V9Cu in Cmmm by r²SCAN → Bader partial charge averaged over V sites 0.07 e, Bader partial charge averaged over Cu sites -0.60 e
intermetallic DyRhIn5 in P4/mmm, no. 123 by r²SCAN → interband part of Im ε(ω) at a photon energy of 0.5 eV 33, interband part of Im ε(ω) at a photon energy of 0.75 eV 32, interband part of Im ε(ω) at a photon energy of 1 eV 30, interband part of Im ε(ω) at a photon energy of 1.25 eV 25, interband part of Im ε(ω) at a photon energy of 1.5 eV 26, interband part of Im ε(ω) at a photon energy of 2 eV 25
titanium gallium arsenide Ti6GaAs2 in P-62m, no. 189 by r²SCAN → electron occupation of the 4s subshell per arsenic atom 1.5, occupied As 4s band center relative to the Fermi level -11.97 eV, electron occupation of the 4p subshell per arsenic atom 3.9, occupied As 4p band center relative to the Fermi level -4.10 eV
sodium silver bismuth chloride NaAgBiCl6 in C2/c, no. 15 by r2SCAN+rVV10 → magnitude of the spin contribution to the silver magnetic moment in the presence of SOC 0.39 Bohr magnetons